F3K3O3Te (R3) / r2SCAN+D4 (remark: without LO-TO splitting) / highest phonon wavenumber at q = 0 (without LO–TO splitting): 787 cm^-1
BaPb3O4 (barium lead oxide) (I4mm), +1.5% uniaxial strain along [100] / r²SCAN (remark: without LO-TO splitting) / highest phonon wavenumber at q = 0 (without LO–TO splitting): 459 cm^-1
FLaO2Pb (P2_1/m) / SevenNet-0 (machine-learned potential) (remark: without LO-TO splitting) / highest phonon wavenumber at q = 0 (without LO–TO splitting): 458 cm^-1
Ge3NbSiTi (C2) / PBEsol (remark: without LO-TO splitting) / highest phonon wavenumber at q = 0 (without LO–TO splitting): 352 cm^-1